Simulation summary

- Ti3Ge (Cmcm), (001) surface, 9.1 Å film: DFT (LDA) work function 4.4 eV
- Co₃PtNi₂, slab cut parallel to the (001) plane, about 10 Å thick, with copper in place of the outermost cobalt: DFT (r2SCAN) work function 4.7 eV
- Y₄Pd₂Ag (R3̄m, No. 166), (101̄1) facet, slab thickness = 12.6 Å: HISS work function 2.9 eV
- In₂Ga₄Te₅Se, substitutional I impurity at the Te site (site 3 of 5) in a sheet, site fraction 1/15: r²SCAN+D4 (remark: doubtful) work function 3.6 eV
- YAg2In, (110) film, about 10 Å thick, with Au for the outermost Ag: DFT (PBEsol) work function 3.7 eV
- ScPtAgZn, slab cut parallel to the (110) plane, around 9 Å in thickness: DFT (PBEsol) work function 4.2 eV
- LaPd₄In₂ (I4/mmm, No. 139), (101) facet, slab thickness = 4.4 Å: r²SCAN+SOC work function 4.4 eV
- TiWNi₂Si₂ (P2₁/m, No. 11), (010) facet, slab thickness = 3.6 Å: HISS work function 4.6 eV
- HfCu₂In, slab cut parallel to the (110) plane, around 9 Å in thickness: DFT (r2SCAN) work function 4.6 eV
- RhNi₄ (I4/m, No. 87), (110) facet, slab thickness = 11.9 Å: r²SCAN+rVV10 work function 4.5 eV
- Nb2CN (P3m1), (11-20) surface, 7.7 Å film: WC work function 3.5 eV
- TaCo (Cmcm, No. 63), (010) facet, slab thickness = 12.4 Å: SOGGA work function 3.9 eV
- Rb₂RuI₆ (Fm3̄m, No. 225), (111) facet, slab thickness = 6.4 Å: r²SCAN+rVV10 work function 5.5 eV
- CoNiSn₄ (R3̄m, No. 166), (112̄0) facet, slab thickness = 6.5 Å: DFT (r2SCAN) work function 4.5 eV
- SrIrZnSn (R3m), (11-20) surface, 4.4 Å film: hybrid DFT (HSE06) work function 3.1 eV
- ordered RuGe₀.₂₅Si₀.₇₅ (P4/mmm, No. 123), (110) facet, slab thickness = 8.3 Å: hybrid DFT (HSE06) work function 4.9 eV
- TiPd₂Au₄ (C2/m, No. 12), (100) facet, slab thickness = 4.5 Å: mBEEF work function 5.2 eV
- Cu₈P (I4/mmm, No. 139), (100) facet, slab thickness = 15.1 Å: r²SCAN+D3(BJ) work function 4.3 eV
- BaPdIn (P2₁3, No. 198), (110) facet, slab thickness = 10.1 Å: r²SCAN+SOC work function 2.5 eV
- VPd (Pnma, No. 62), (100) facet, slab thickness = 13.8 Å: hybrid DFT (HSE06) work function 4.2 eV
- rock salt gallium phosphide, (001) facet, slab thickness = 10.2 Å: DFT (r2SCAN) work function 4.8 eV [observed: GaP (F-43m): work function 4.8 eV]
- Ti₄Ag₃ (I4/mmm, No. 139), (110) facet, slab thickness = 4.1 Å: DFT (PBEsol) work function 3.9 eV
- GaSnTe (R3̄m, No. 166), 2D slab, 1L: r²SCAN+D3(BJ) work function 4.4 eV
- BaGa₃Al (I4mm, No. 107), (100) facet, slab thickness = 6.8 Å: N12 work function 3.3 eV